Computed values

Calculations on Ag4BrCl3 (Pm-3m) with TPSS (remark: doubtful: it includes the strain energy of another functional's geometry) yield a ΔE_mix vs. Fm-3m AgCl and Fm-3m AgBr of 4.348 meV/atom.